Calculated properties

When a La–Ge defect pair (LaZr–GeZr) in monoclinic ZrO2 in P2_1/c (charge -1, atom: O with 3 Zr at 2.03 to 2.10 Å, 3.0 Å from the defect) is calculated with r²SCAN, the O Bader charge q (ground state) is -1.29 e and the Δq_Bader(O) relative to the pristine bulk is 0.07 e.
We ran r²SCAN on a Ti–N defect pair (TiHf–NO) in hafnium zirconium oxide (HfZrO4) in Pc (polar orthorhombic phase, Hf and Zr in alternate (001) planes, charge +1, on the O site with 2 Hf at 2.04 to 2.14 Å and 1 Zr at 2.17 Å) and found that its O Bader charge (one atom, 3.0 Å from the defect center) is -1.29 e, its Hf Bader charge (one atom, 3.0 Å from the defect center) is 2.62 e, its O Bader charge (one atom, 3.1 Å from the defect center) is -1.29 e, its O Bader charge (one atom, 3.4 Å from the defect center) is -1.34 e, its Zr Bader charge (one atom, 3.4 Å from the defect center) is 2.67 e and its mean Bader charge per atom for 2 O atoms lying 3.5 Å from the defect center is -1.33 e.